At the DFT-r2SCAN level, BaZn3ScGaO7 in P6_3mc, hexagonal shows an electron density of states mass of 0.35 m_e, an effective density of conduction states at 300 K of 5.2e+18 per cm³, a distance to the next conduction band of 1.51 eV, a hole mass of 3.2 m_e, a hole density of states mass of 7.4 m_e and an effective density of valence states at 300 K of 5.1e+20 per cm³.
According to DFT-r2SCAN, Mg5TiRh6 in Cmmm, orthorhombic has an absorption of a small sphere in water (400 to 700 nm) of 16 μm²/μm³ and an absorption of a small sphere in water (700 to 1350 nm) of 7.0 μm²/μm³.